Simulation summary

barium metavanadate (BaV₂O₆) in C222
functional: r2SCAN
V–O nearest-neighbor distance: 1.63 angstrom
Ba–O nearest-neighbor distance: 2.74 angstrom

Ni₅O₄(AsO₄)₂ in C2
functional: r²SCAN+U
As–O nearest-neighbor distance: 1.68 angstrom
Ni–O nearest-neighbor distance: 1.85 angstrom

downeyite (selenious anhydride)
functional: r²SCAN+rVV10
Se–O nearest-neighbor distance: 1.63 angstrom

YCuSnS3 in Pnma
functional: r2SCAN
Cu–S nearest-neighbor distance: 2.29 angstrom
Y–S nearest-neighbor distance: 2.68 angstrom
Sn–S nearest-neighbor distance: 2.95 angstrom

TlAg₂RhCl₈ in P2/m
functional: r²SCAN+rVV10
Rh–Cl nearest-neighbor distance: 2.35 angstrom
Tl–Cl nearest-neighbor distance: 2.56 angstrom
Ag–Cl nearest-neighbor distance: 2.61 angstrom

GaCl in C2/m
functional: r²SCAN+rVV10
Ga–Cl nearest-neighbor distance: 2.40 angstrom

MnP-type tungsten monophosphide in Pnma
functional: r2SCAN
W–P nearest-neighbor distance: 2.46 angstrom

stannite Cu2MnSnS4 in I-42m
functional: r2SCAN
Cu–S nearest-neighbor distance: 2.30 angstrom
Mn–S nearest-neighbor distance: 2.41 angstrom
Sn–S nearest-neighbor distance: 2.44 angstrom

Nb₂PtSe₆ in C2/m
functional: r²SCAN+rVV10
Pt–Se nearest-neighbor distance: 2.45 angstrom
Nb–Se nearest-neighbor distance: 2.61 angstrom

CaPdAs in Pnma
functional: r2SCAN
Pd–As nearest-neighbor distance: 2.40 angstrom
Ca–As nearest-neighbor distance: 3.01 angstrom

MoP in I41md
functional: r2SCAN
Mo–P nearest-neighbor distance: 2.45 angstrom

cubic perovskite strontium chromite
functional: r2SCAN
Cr–O nearest-neighbor distance: 1.91 angstrom
Sr–O nearest-neighbor distance: 2.69 angstrom

calcium subnitride (Ca₂N) in R3̄m
functional: r²SCAN+rVV10
Ca–N nearest-neighbor distance: 2.41 angstrom

Gd3NbO7 in Cmcm
functional: r2SCAN
Nb–O nearest-neighbor distance: 1.98 angstrom
Gd–O nearest-neighbor distance: 2.23 angstrom

IrVO5 in C2/c
functional: r2SCAN
V–O nearest-neighbor distance: 1.70 angstrom
Ir–O nearest-neighbor distance: 1.84 angstrom

LuVO₃ perovskite
functional: r²SCAN+U
V–O nearest-neighbor distance: 1.97 angstrom
Lu–O nearest-neighbor distance: 2.18 angstrom

BaCa₃Pd in I4mm
functional: r²SCAN+rVV10
Ca–Pd nearest-neighbor distance: 2.79 angstrom
Ba–Pd nearest-neighbor distance: 3.08 angstrom

CaPdF₄ in I4/mcm
functional: r2SCAN
Pd–F nearest-neighbor distance: 1.99 angstrom
Ca–F nearest-neighbor distance: 2.36 angstrom

Sc₅Ge₂Te₂ in Cmce
functional: r2SCAN
Sc–Ge nearest-neighbor distance: 2.74 angstrom
Sc–Te nearest-neighbor distance: 2.94 angstrom

Ca₂PtGa in R3m
functional: r²SCAN+rVV10
Pt–Ga nearest-neighbor distance: 2.50 angstrom
Ca–Ga nearest-neighbor distance: 3.08 angstrom
Ca–Pt nearest-neighbor distance: 3.08 angstrom

C₃H₅AgOS₂ in P2₁/c
functional: r²SCAN+rVV10
H–C nearest-neighbor distance: 1.09 angstrom
C–O nearest-neighbor distance: 1.33 angstrom
C–S nearest-neighbor distance: 1.70 angstrom
Ag–S nearest-neighbor distance: 2.51 angstrom

3R-niobium(IV) selenide
functional: r²SCAN+rVV10
Nb–Se nearest-neighbor distance: 2.61 angstrom

V₂Te in P4/nmm
functional: r²SCAN+rVV10
V–V nearest-neighbor distance: 2.64 angstrom
V–Te nearest-neighbor distance: 2.75 angstrom

Ti₃TaC₄ in Cmmm
functional: r2SCAN
Ti–C nearest-neighbor distance: 2.17 angstrom
Ta–C nearest-neighbor distance: 2.19 angstrom

Ag₂Ni₂AsO₆ in C2/m
functional: r2SCAN
As–O nearest-neighbor distance: 1.80 angstrom
Ni–O nearest-neighbor distance: 1.96 angstrom
Ag–O nearest-neighbor distance: 2.10 angstrom

Sr₃ZnAl in Cmcm
functional: r²SCAN+rVV10
Sr–Al nearest-neighbor distance: 3.34 angstrom
Sr–Zn nearest-neighbor distance: 3.36 angstrom

Bi₂GeS₄ in R3̄m
functional: r²SCAN+rVV10
Bi–S nearest-neighbor distance: 2.71 angstrom
Ge–S nearest-neighbor distance: 2.73 angstrom

2H-vanadium(IV) sulfide
functional: r²SCAN+rVV10
V–S nearest-neighbor distance: 2.36 angstrom

ScRuP in P-62m
functional: r2SCAN
Ru–P nearest-neighbor distance: 2.41 angstrom
Sc–P nearest-neighbor distance: 2.68 angstrom

SrPdF₄ in I4/mcm
functional: r2SCAN
Pd–F nearest-neighbor distance: 1.99 angstrom
Sr–F nearest-neighbor distance: 2.50 angstrom

MnGeCl₄ in C2/m
functional: r²SCAN+U+rVV10
Mn–Cl nearest-neighbor distance: 2.55 angstrom
Ge–Cl nearest-neighbor distance: 2.66 angstrom

La₂Fe₃ in P3̄m1
functional: r²SCAN+rVV10
Fe–Fe nearest-neighbor distance: 2.43 angstrom
La–Fe nearest-neighbor distance: 2.91 angstrom